compound & space group & system & method & atomic volume [Å3/atom] \\
\hline
HgZn$_3$S$_4$ & Cm & at a pressure of 1.5 GPa & PBEsol+D3(BJ) & 19.7 \\